DFT results

Ti₂Se₃Te in P6̄m2, under uniaxial strain of -1.2% in the [0001] direction by rSCAN → computed Eg 0.00 eV
AgCuBi₂O₂S₂ in P4̄m2 by rev-vdW-DF2 → CBM effective mass 0.25 m₀
In₃AlSb₄ in Amm2 by HSE06 → volume per atom 33.5 A^3/atom
delta′-Ti₂N in I4₁/amd, +2.25% biaxial strain parallel to (110), zero out-of-plane strain by GFN1-xTB (tight binding) → E_strain 17.00 meV/atom, half-trace of the in-plane stress tensor (compression negative) 8.708 GPa
SiCl2F3At in Cmce, at 0.5 GPa by r2SCAN+D3(BJ)-ATM → hole conductivity effective mass (directional harmonic mean) 1.221 m₀
SiO₂ in Ia3̄d, under biaxial strain of +1.5% in the (111) plane by BKS (force field) → E_strain 3.414 meV/atom, half-trace of the in-plane stress tensor (compression negative) 2.178 GPa
NbTi₄Mo₅ in P4/mmm by PET-OMat-S (machine-learned potential) → K0 173 GPa
Hf₄RuAg₃ in P4/mmm by LDA → computed Eg 0.00 eV
In₅GaAlP₇ in R3m, under biaxial strain of -2.4% in the (0001) plane by HSE06 → computed Eg 1.59 eV
Pb₂Bi₂Te₅ in P3̄m1 by rev-vdW-DF2 → volume per atom 34.2 A^3/atom
Hf₄MoSi₃ in I4/mcm, under biaxial strain of +0.8% in the (110) plane by r²SCAN → perpendicular strain ε⊥ along the (110) normal -0.404 %
Mo3VS2Se6 in P3m1, on the lattice of Hf3VS2Se6 by PBEsol+DMFT → largest screened d-shell local moment in the paramagnetic phase 1.314 Bohr magnetons, largest instantaneous d-shell moment m_inst 2.087 Bohr magnetons, mass enhancement m*/m 2.064